* amorphous ternary oxide containing gallium and zinc in a mole ratio of 5 to 1, O atom (neighbours Ga at 1.87 Å (which has 4 O), Ga at 1.95 Å (5 O), Ga at 1.98 Å (4 O); 2.55 Å from the defect) at an O vacancy holding one H (charge -1; as H on metal; the missing O was bonded to 3 Ga; nearest metals Ga at 1.6 Å, Ga at 1.7 Å, Ga at 2.2 Å, Ga at 3.2 Å and Ga at 3.3 Å): r2SCAN ΔSCF (remark: not checked against measurements; a learned potential made the glass; metals trap two of the electrons; without the cell's charged background, about 0.2 eV higher per unit of positive charge) O 1s core-level shift (CLS) from the mean O binding energy in the pristine film -0.27 eV
* N on O's site near the interface of Al2O3 on Al0.25Ga0.75N(0001), 1.7 Å into the amorphous Al2O3 from interface 2, the N face, (000-1), of Al0.25Ga0.75N against Al2O3, at a site bonded to 3 Al: r2SCAN (remark: one site in one model; the defect moves or rebonds away from this site; the same calculation in HSE06 missed its lab check) effective correlation energy U for defect charge q = 0 1.08 eV